Formula  Symmetry  Functional  Result
CaYNi2Si4  Amm2  r²SCAN  modulus of elasticity in shear 67.4 GPa; modulus of elasticity 169 GPa; Poisson's ratio σ 0.25; D_calc 4.54 g/cc; modulus of hydrostatic compression 114 GPa; universal anisotropy index A^U 0.27
Rb₂MnS₃  Cmce, No. 64  r2SCAN with spin–orbit coupling  magnetocrystalline anisotropy coefficient 0.086 MJ/m³; anisotropy energy E_ani 0.095 meV per magnetic atom; spin magnetization μ₀M 0.20 T
Ti₃Ni₂Al₃  P6̄2m, No. 189  r²SCAN  formation enthalpy -0.48 eV/atom
Li₄AlAsO₆  C2, No. 5  r²SCAN  calculated minimum direct band gap 5.22 eV
YPt₅Sn₂  Immm, No. 71  r²SCAN  average Bader volume per Y atom 13.4 Å3; average Bader volume per Pt atom 21.0 Å3; average Bader volume per Sn atom 17.1 Å3
Fe₃Ni₄Rh  Pmma, No. 51  r²SCAN  EFG tensor eigenvalue V_zz for Rh -2.92 ×10²¹ V/m²; quadrupole asymmetry parameter for rhodium 0.46
Fe₂Pd₃Ag  P4/mmm, No. 123  r²SCAN  lightness (L*) 82; CIE 1976 a* coordinate 1; colour coordinate b* 3; metric chroma C*_ab 4
Pb3Te2Cl2  C2/m  HSE06  calculated energy gap 1.56 eV